Calculated properties

| Formula | Case | Method | Remark | Result |
|---|---|---|---|---|
| amorphous 2:3:1 indium-gallium-zinc oxide | Ga atom (bonded to 5 O; 2.68 Å from the defect) at interstitial H (charge -1; as a hydroxyl; nearest metals Zn at 2.4 Å, In at 2.5 Å, In at 2.5 Å, Ga at 2.7 Å and Ga at 2.7 Å) | r2SCAN meta-GGA | such values missed their lab check; a learned potential made the glass; metals trap two of the electrons, and in HSE06 such forms are almost never as stable as charge +1 | nuclear quadrupole coupling constant C_Q of ⁷¹Ga 19.5 MHz; asymmetry ηQ of the quadrupole coupling tensor 0.46 |
| amorphous ternary oxide containing indium and gallium in a mole ratio of 1 to 1 | Ga atom (bonded to 5 O at 1.90 to 1.99 Å), melt-quench model no. 7, without defects | LAK on r2SCAN geometries | such values missed their lab check; a learned potential made the glass | nuclear quadrupole coupling constant C_Q of ⁷¹Ga 19.9 MHz |
| amorphous ternary oxide containing indium and gallium in a mole ratio of 2 to 1 | Ga atom (bonded to 4 O; 3.74 Å from the defect) at interstitial H (charge +1; as a hydroxyl; nearest metals In at 2.6 Å, Ga at 2.6 Å, In at 2.7 Å, In at 2.8 Å and In at 3.5 Å) | HSE06 on r2SCAN geometries | such values missed their lab check; a learned potential made the glass | nuclear quadrupole coupling constant C_Q of ⁷¹Ga 14.3 MHz |
| amorphous 1:4:1 indium-gallium-zinc oxide | Ga atom (bonded to 4 O; 3.56 Å from the defect) at an O vacancy holding one H (charge -1; as H on metal; the missing O was bonded to 3 Ga; nearest metals Ga at 1.7 Å, Ga at 1.7 Å, Ga at 1.7 Å, Ga at 3.5 Å and Ga at 3.7 Å) | HSE06 on r2SCAN geometries | such values missed their lab check; a learned potential made the glass; metals trap two of the electrons, and in HSE06 such forms are almost never as stable as charge +1 | nuclear quadrupole coupling constant C_Q of ⁷¹Ga -17.1 MHz |
| amorphous 3:1:1 indium-gallium-zinc oxide | Ga atom (neighbours O at 1.91, 1.96, 1.97, 1.98 and 2.18 Å; H at 1.76 Å; nearest metal Zn at 2.91 Å; 1.76 Å from the defect) at interstitial H (charge -1; as H on metal; nearest metals Ga at 1.8 Å, In at 1.9 Å, Zn at 3.0 Å, In at 3.4 Å and In at 3.4 Å) | HSE06 on r2SCAN geometries | such values missed their lab check; a learned potential made the glass; usually not the lowest form at this charge | nuclear quadrupole coupling constant C_Q of ⁷¹Ga 12.8 MHz; asymmetry ηQ of the quadrupole coupling tensor 0.34 |
| amorphous 2:1:3 indium-gallium-zinc oxide | Ga atom (neighbours O at 1.84, 1.87 and 1.88 Å; H at 1.55 Å; nearest metal Zn at 3.04 Å; 1.55 Å from the defect) at interstitial H (charge -1; as H on metal; nearest metals Ga at 1.6 Å, Zn at 1.9 Å, Zn at 3.1 Å, In at 3.2 Å and In at 3.3 Å) | LAK on r2SCAN geometries | such values missed their lab check; a learned potential made the glass; usually not the lowest form at this charge; includes a lasting rearrangement of the glass | nuclear quadrupole coupling constant C_Q of ⁷¹Ga -16.7 MHz; asymmetry ηQ of the quadrupole coupling tensor 0.14 |
| amorphous ternary oxide containing gallium and zinc in a mole ratio of 2 to 1 | Ga atom (bonded to 4 O; 3.59 Å from the defect) at an O vacancy with one H 2.8 Å away (charge -1; as H on metal; the missing O was bonded to 2 Ga and 1 Zn; the metals nearest to the vacant site are Ga at 1.5 Å, Ga at 1.5 Å, Zn at 2.6 Å, Ga at 3.5 Å and Zn at 3.5 Å) | LAK on r2SCAN geometries | such values missed their lab check; a learned potential made the glass; metals trap two of the electrons | nuclear quadrupole coupling constant C_Q of ⁷¹Ga -29.9 MHz |
| amorphous In-Ga-Zn oxide (In:Ga:Zn = 2:1:1) | Ga atom (bonded to 4 O; 3.23 Å from the defect) at interstitial H (charge +1; as a hydroxyl; nearest metals Zn at 2.5 Å, In at 2.5 Å, Ga at 2.7 Å, In at 2.7 Å and In at 2.9 Å) | LAK on r2SCAN geometries | such values missed their lab check; a learned potential made the glass; includes a lasting rearrangement of the glass | nuclear quadrupole coupling constant C_Q of ⁷¹Ga 18.8 MHz |
| amorphous In-Ga-Zn oxide (In:Ga:Zn = 3:2:1) | Ga atom (bonded to 4 O; 3.25 Å from the defect) at an O vacancy holding one H (charge -1; as H on metal; the missing O was bonded to 1 In, 1 Ga and 1 Zn; nearest metals Zn at 1.9 Å, Ga at 1.9 Å, In at 2.2 Å, Ga at 3.2 Å and In at 3.7 Å) | r2SCAN meta-GGA | such values missed their lab check; a learned potential made the glass; metals trap two of the electrons, and in HSE06 such forms are almost never as stable as charge +1; the sign means little, as η is near 1 | nuclear quadrupole coupling constant C_Q of ⁷¹Ga 19.5 MHz; asymmetry ηQ of the quadrupole coupling tensor 0.98 |
| amorphous ternary oxide containing gallium and zinc in a mole ratio of 1 to 2 | Ga atom (bonded to 4 O at 1.82 to 1.95 Å), melt-quench model no. 6, without defects | r2SCAN with semicore states | such values missed their lab check; a learned potential made the glass | nuclear quadrupole coupling constant C_Q of ⁷¹Ga 24.0 MHz |
| amorphous In-Ga oxide (In:Ga = 1:2) | Ga atom (bonded to 5 O; 3.92 Å from the defect) (the higher in coupling of 2 such) at an O vacancy holding one H (charge +1; as H on metal; the missing O was bonded to 3 In and 1 Ga; nearest metals Ga at 1.9 Å, In at 2.1 Å, In at 2.3 Å, In at 2.7 Å and In at 3.6 Å) | HSE06 on r2SCAN geometries | such values missed their lab check; a learned potential made the glass | nuclear quadrupole coupling constant C_Q of ⁷¹Ga -11.8 MHz |
| Ga2O3 (amorphous) | Ga atom (neighbours O at 1.81, 1.84, 1.85 and 1.87 Å; nearest metal Ga at 3.02 Å; 3.94 Å from the defect) at an O vacancy (charge +2; the missing O was bonded to 3 Ga; nearest metals Ga at 2.4 Å, Ga at 2.5 Å, Ga at 2.7 Å, Ga at 3.1 Å and Ga at 3.7 Å) | LAK on r2SCAN geometries | such values missed their lab check; a learned potential made the glass; includes a lasting rearrangement of the glass | nuclear quadrupole coupling constant C_Q of ⁷¹Ga 9.9 MHz; asymmetry ηQ of the quadrupole coupling tensor 0.85 |
| amorphous ternary oxide containing gallium and zinc in a mole ratio of 1 to 5 | Ga atom (bonded to 4 O at 1.81 to 1.89 Å), melt-quench model no. 6, without defects | r2SCAN with semicore states | such values missed their lab check; a learned potential made the glass; the sign means little, as η is near 1 | nuclear quadrupole coupling constant C_Q of ⁷¹Ga -13.5 MHz |
| amorphous ternary oxide containing indium and gallium in a mole ratio of 1 to 5 | Ga atom (neighbours O at 1.82, 1.84 and 1.87 Å; H at 1.58 Å; nearest metal Ga at 3.02 Å; 1.58 Å from the defect) at an O vacancy holding one H (charge +1; as H on metal; the missing O was bonded to 3 Ga; nearest metals Ga at 1.5 Å, Ga at 1.9 Å, Ga at 3.4 Å, Ga at 3.6 Å and Ga at 3.6 Å) | HSE06 on r2SCAN geometries | such values missed their lab check; a learned potential made the glass; includes a lasting rearrangement of the glass | nuclear quadrupole coupling constant C_Q of ⁷¹Ga -16.0 MHz; asymmetry ηQ of the quadrupole coupling tensor 0.64 |
| amorphous ternary oxide containing indium and gallium in a mole ratio of 3 to 1 | Ga atom (bonded to 5 O; to 6 O without the defect; 2.17 Å from the defect) at an O vacancy holding one H (charge +1; as H on metal; the missing O was bonded to 3 In and 1 Ga; nearest metals In at 2.1 Å, Ga at 2.2 Å, In at 2.2 Å, In at 2.5 Å and In at 3.4 Å) | r2SCAN meta-GGA | such values missed their lab check; a learned potential made the glass | nuclear quadrupole coupling constant C_Q of ⁷¹Ga -16.2 MHz; asymmetry ηQ of the quadrupole coupling tensor 0.86 |
| amorphous In-Ga-Zn oxide (In:Ga:Zn = 1:3:2) | Ga atom (bonded to 4 O; 3.95 Å from the defect) at interstitial H (charge -1; as a hydroxyl; nearest metals Zn at 2.6 Å, Zn at 2.7 Å, Ga at 2.7 Å, In at 2.8 Å and Ga at 2.9 Å) | HSE06 on r2SCAN geometries | such values missed their lab check; a learned potential made the glass; metals trap two of the electrons, and in HSE06 such forms are almost never as stable as charge +1 | nuclear quadrupole coupling constant C_Q of ⁷¹Ga 17.9 MHz |
| amorphous 1:1:2 indium-gallium-zinc oxide | Ga atom (bonded to 4 O; 3.81 Å from the defect) at interstitial H (charge +1; as a hydroxyl; nearest metals In at 2.7 Å, In at 2.8 Å, Zn at 2.9 Å, Zn at 2.9 Å and Ga at 3.1 Å) | LAK on r2SCAN geometries | such values missed their lab check; a learned potential made the glass | nuclear quadrupole coupling constant C_Q of ⁷¹Ga 8.7 MHz |
| amorphous In-Ga-Zn oxide (In:Ga:Zn = 2:1:2) | Ga atom (bonded to 4 O; 3.43 Å from the defect) at an O vacancy with one H 2.2 Å away (charge -1; as H on metal; the missing O was bonded to 2 In and 1 Zn; the metals nearest to the vacant site are Zn at 1.7 Å, In at 2.0 Å, In at 2.4 Å, Zn at 2.9 Å and Ga at 3.5 Å) | r2SCAN meta-GGA | such values missed their lab check; a learned potential made the glass; metals trap two of the electrons, and in HSE06 such forms are almost never as stable as charge +1 | nuclear quadrupole coupling constant C_Q of ⁷¹Ga 14.9 MHz; asymmetry ηQ of the quadrupole coupling tensor 0.80 |
| amorphous ternary oxide containing gallium and zinc in a mole ratio of 5 to 1 | Ga atom (bonded to 4 O; 3.94 Å from the defect) at interstitial H (charge -1; as H on metal; nearest metals Zn at 1.7 Å, Ga at 1.7 Å, Zn at 2.5 Å, Ga at 2.9 Å and Ga at 3.1 Å) | r2SCAN meta-GGA | such values missed their lab check; a learned potential made the glass; usually not the lowest form at this charge | nuclear quadrupole coupling constant C_Q of ⁷¹Ga -17.2 MHz; asymmetry ηQ of the quadrupole coupling tensor 0.88 |
| amorphous 4:1:1 indium-gallium-zinc oxide | Ga atom (bonded to 5 O; 3.86 Å from the defect) at interstitial H (charge -1; as a hydroxyl; nearest metals In at 2.6 Å, In at 2.6 Å, In at 2.7 Å, Ga at 3.1 Å and In at 3.1 Å) | HSE06 on r2SCAN geometries | such values missed their lab check; a learned potential made the glass; metals trap two of the electrons, and in HSE06 such forms are almost never as stable as charge +1; includes a lasting rearrangement of the glass | nuclear quadrupole coupling constant C_Q of ⁷¹Ga 17.3 MHz |
| amorphous ternary oxide containing gallium and zinc in a mole ratio of 1 to 1 | Ga atom (bonded to 4 O; 2.52 Å from the defect) at interstitial H (charge -1; as H on metal; nearest metals Ga at 1.6 Å, Zn at 2.2 Å, Ga at 2.5 Å, Zn at 2.9 Å and Zn at 3.0 Å) | HSE06 on r2SCAN geometries | such values missed their lab check; a learned potential made the glass; usually not the lowest form at this charge | nuclear quadrupole coupling constant C_Q of ⁷¹Ga 23.3 MHz |
| amorphous In-Ga-Zn oxide (In:Ga:Zn = 1:2:1) | Ga atom (bonded to 5 O; 3.93 Å from the defect) at an O vacancy (charge +2; the missing O was bonded to 2 In, 1 Ga and 1 Zn; nearest metals Ga at 2.1 Å, In at 2.3 Å, Zn at 2.6 Å, In at 3.1 Å and Zn at 3.3 Å) | LAK on r2SCAN geometries | such values missed their lab check; a learned potential made the glass | nuclear quadrupole coupling constant C_Q of ⁷¹Ga -28.1 MHz |
| amorphous 4:2:3 indium-gallium-zinc oxide | Ga atom (bonded to 4 O; 3.29 Å from the defect) at an O vacancy with one H 2.2 Å away (charge -1; as H on metal; the missing O was bonded to 2 In and 2 Ga; the metals nearest to the vacant site are In at 1.5 Å, Zn at 1.7 Å, In at 2.3 Å, Ga at 2.8 Å and Ga at 3.7 Å) | HSE06 on r2SCAN geometries | such values missed their lab check; a learned potential made the glass; metals trap two of the electrons, and in HSE06 such forms are almost never as stable as charge +1 | nuclear quadrupole coupling constant C_Q of ⁷¹Ga -6.0 MHz |